First-principles data

Within rev-vdW-DF2, the band of the symmetric C-H stretch of CH3 bonded to C (2 modes per cell) at the reacting site before the step O-H* + (O)2Hf(NEtMe)2* → (O)3Hf(NEtMe)* + HNEtMe (earlier: Hf(NEtMe)4 binds at O-H and loses NEtMe as HNEtMe, then the grafted group loses NEtMe as HNEtMe to another O-H) on a-SiO$_{2}$ (4.1 OH/nm²) (1.5 nm² cell) (remark: not checked against measurements; one small patch, and a learned potential made the glass) is found to have an infrared intensity I$_{⊥}$ (per cell, field perpendicular to the surface plane) of 26 km/mol.
The band of the symmetric N-H stretch of hydrogen-bonded NH2 bonded to Hf and Si (one mode per cell) at the reacting site before the step N-HfCl3* + NH3 → N-HfCl2(NH2)* + HCl (earlier: HfCl4 binds at N-H and loses Cl as HCl) on β-Si$_{3}$N$_{4}$(0001) (NH$_{2}$: 6.0 nm⁻², NH: 6.0 nm⁻²) (1.5 nm² cell) was studied in DFT-PBEsol (remark: not checked against measurements), where its infrared intensity I$_{⊥}$ (per cell, field perpendicular to the surface plane) equals 0.0 km/mol.
The band of the bend of OH bonded to two Hf (the higher in wavenumber of 2 such; 3 modes per cell) at the reacting site before the step N-H* + MoO2Cl2 → N-MoO2Cl* + HCl on aminated monoclinic HfO2(001), with 3.8 bridging NH2 and 3.8 bridging OH per nm² (1.1 nm² cell) was studied in DFT-PBEsol (remark: not checked against measurements), where its infrared intensity I$_{⊥}$ (per cell, field perpendicular to the surface plane) equals 1.0 km/mol.
The band of the Si-H stretch of SiH2 bonded to C and Ge (2 modes per cell) at the reacting site after the step SiH3CH3(g) → SiH2CH3* + H* (at two bonded surface atoms (bare Ge and bare Ge)) on otherwise H-terminated Si(110) (1.3 nm² cell) was studied in r2SCAN+rVV10 (remark: not checked against measurements; the product may have lower forms), where its infrared intensity I$_{⊥}$ (per cell, field perpendicular to the surface plane) equals 4.3 km/mol.
The band of the symmetric Ru-O stretch of O bonded to C and two Ru (mixed with the skeletal bend at Ru bonded to O and 9 Ru; one mode per cell) at the reacting site after the step OMe* → H2C=O* + H* (earlier: OMe is adsorbed alone) on bare ruthenium (0001) substrate (1.0 nm² cell) was studied in rev-vdW-DF2 (remark: not checked against measurements; the product may have lower forms), where its infrared intensity I$_{⊥}$ (per cell, field perpendicular to the surface plane) equals 2.0 km/mol.
The band of the bend of SiH bonded to four Mo (the lower in wavenumber of 2 such; one mode per cell) at the reacting site after the step SiH2Cl* → SiH2* + Cl* (earlier: SiH2Cl2 dissociates at its bond to Cl) on bare molybdenum (110) substrate (1.1 nm² cell) was studied in rev-vdW-DF2 (remark: not checked against measurements; the product may have lower forms), where its infrared intensity I$_{⊥}$ (per cell, field perpendicular to the surface plane) equals 0.0 km/mol.
The band of the bend of OH bonded to Ga and In (one mode per cell) at the reacting site after the step O-H* + O-HfCl3* → (O)2HfCl2* + HCl (earlier: HfCl4 binds at O-H and loses Cl as HCl) on a-InGaZnO$_{4}$ (6.9 OH/nm²) (1.2 nm² cell) was studied in DFT-PBEsol (remark: not checked against measurements; one small patch, and a learned potential made the glass; the product may have lower forms), where its infrared intensity I$_{⊥}$ (per cell, field perpendicular to the surface plane) equals 24 km/mol.
Within rev-vdW-DF2, the band of the bend of OH bonded to two Al (mixed with the bend of OH bonded to two Al and Ti; the 3rd highest in wavenumber of 3 such; 2 modes per cell) at the reacting site after the step O-SiMe3* + TiCl4 → O-TiCl3* + SiMe3Cl (earlier: SiMe3(NMe2) binds at O-H and loses NMe2 as HNMe2) on hydroxylated (0001) surface of α-Al$_{2}$O$_{3}$ at a bridging OH coverage of 15.3 nm⁻² (1.4 nm² cell) (remark: not checked against measurements; the product may have lower forms; less sure, as it couples to atoms that were held) is found to have an infrared intensity I$_{⊥}$ (per cell, field perpendicular to the surface plane) of 28 km/mol.
The band of the rock of CH3 bonded to N (mixed with the antisymmetric N-C stretch of CH3 bonded to N; the 3rd highest in wavenumber of 3 such; one mode per cell) at the reacting site after the step Ge-H* + SiMe3(NMe2) → Ge-NMe2* + SiHMe3 on Ge(100)-(2×1), with one H on each dimer atom (1.3 nm² cell) was studied in r2SCAN+rVV10 (remark: not checked against measurements; the product may have lower forms), where its infrared intensity I$_{⊥}$ (per cell, field perpendicular to the surface plane) equals 0.6 km/mol.